Computed values

La2Co2Ge2N (C2/m) by SevenNet-0 (machine-learned potential) (remark: without LO-TO splitting) -> highest phonon wavenumber at q = 0 (without LO–TO splitting) 670 cm-1
C₃Hf₂Nb₂ (C2/m) by GGA-PBEsol (remark: without LO-TO splitting) -> highest phonon wavenumber at q = 0 (without LO–TO splitting) 686 cm-1
Ga₅Ge (Cmmm) by GGA-PBEsol (remark: without LO-TO splitting) -> highest phonon wavenumber at q = 0 (without LO–TO splitting) 164 cm-1
HfNbSn (I4/mmm) by PET-OMat-S (machine-learned potential) (remark: without LO-TO splitting) -> highest phonon wavenumber at q = 0 (without LO–TO splitting) 231 cm-1
CdSeTe₄Zn₄ (Imm2) by PET-OMat-S (machine-learned potential) (remark: without LO-TO splitting) -> highest phonon wavenumber at q = 0 (without LO–TO splitting) 199 cm-1
Fe₄NiPt₅ (P4/mmm) by PET-OMat-S (machine-learned potential) (remark: without LO-TO splitting) -> highest phonon wavenumber at q = 0 (without LO–TO splitting) 291 cm-1
BiLuO₄ (P2₁/c) by SevenNet-0 (machine-learned potential) (remark: without LO-TO splitting) -> highest phonon wavenumber at q = 0 (without LO–TO splitting) 623 cm-1
AuBaBiSe₃ (P2₁/m) by PET-OMAD-S (machine-learned potential) (remark: without LO-TO splitting) -> highest phonon wavenumber at q = 0 (without LO–TO splitting) 196 cm-1
AlCoIr₂ (P3m1) by GGA-PBEsol (remark: without LO-TO splitting) -> highest phonon wavenumber at q = 0 (without LO–TO splitting) 370 cm-1
AlHf₂Nb (Cmcm) by GGA-PBEsol (remark: without LO-TO splitting) -> highest phonon wavenumber at q = 0 (without LO–TO splitting) 304 cm-1
Sc3CuZn3Si2 (P-62m) by PET-OMat-S (machine-learned potential) (remark: without LO-TO splitting) -> highest phonon wavenumber at q = 0 (without LO–TO splitting) 326 cm-1
Ge₂NbSc₂Ti (P4̄m2) by PET-OMAD-S (machine-learned potential) (remark: without LO-TO splitting) -> highest phonon wavenumber at q = 0 (without LO–TO splitting) 282 cm-1
GaHgSbTe (R3m) by PET-OMAD-S (machine-learned potential) (remark: without LO-TO splitting) -> highest phonon wavenumber at q = 0 (without LO–TO splitting) 204 cm-1
Co₃PdTi₄ (R3̄m) by EAM (force field) (remark: without LO-TO splitting) -> highest phonon wavenumber at q = 0 (without LO–TO splitting) 261 cm-1
CaRh2Ge2 (P4/nmm) by PET-OMat-S (machine-learned potential) (remark: without LO-TO splitting) -> highest phonon wavenumber at q = 0 (without LO–TO splitting) 252 cm-1
CrRh (Cmmm) by GGA-PBEsol (remark: without LO-TO splitting) -> highest phonon wavenumber at q = 0 (without LO–TO splitting) 323 cm-1
Cu₂NiSn₄ (C2/m) by GGA-PBEsol (remark: without LO-TO splitting) -> highest phonon wavenumber at q = 0 (without LO–TO splitting) 234 cm-1
Mo₄Nb (I4/m) by GGA-PBEsol (remark: without LO-TO splitting) -> highest phonon wavenumber at q = 0 (without LO–TO splitting) 268 cm-1
ReS₄W (Pmmn) by rVV10 (remark: without LO-TO splitting) -> highest phonon wavenumber at q = 0 (without LO–TO splitting) 376 cm-1
MnAuZn2 (I-4m2) by PET-OMat-S (machine-learned potential) (remark: without LO-TO splitting) -> highest phonon wavenumber at q = 0 (without LO–TO splitting) 197 cm-1
Ag₂Se₃Si (Cmc2₁) by GGA-PBEsol (remark: without LO-TO splitting) -> highest phonon wavenumber at q = 0 (without LO–TO splitting) 438 cm-1
Cd₃Hg₂Se₂Te₃ (Cm) by Stillinger-Weber (force field) (remark: without LO-TO splitting) -> highest phonon wavenumber at q = 0 (without LO–TO splitting) 228 cm-1
Ag₅Zr₃ (P4/mmm) by EAM (force field) (remark: doubtful: it relaxed to a cell whose proportions differ from the given one's by over 8%; without LO-TO splitting) -> highest phonon wavenumber at q = 0 (without LO–TO splitting) 193 cm-1
C₂HfTa (P4/nmm) by GGA-PBEsol (remark: without LO-TO splitting) -> highest phonon wavenumber at q = 0 (without LO–TO splitting) 628 cm-1